First-principles data

compound; symmetry; functional; HSE06 electronic dielectric constant
selenium dioxide; No. 135; HSE06, on the structure from r2SCAN+rVV10; 3.72
Bi2O(SeO3)2; No. 138; HSE06, on the structure from r2SCAN+rVV10; 4.87
BaZnCl2F2; Cmc21; HSE06, on the structure from r2SCAN; 2.83
germanium diselenide; No. 14; HSE06, on the structure from r2SCAN+rVV10; 6.01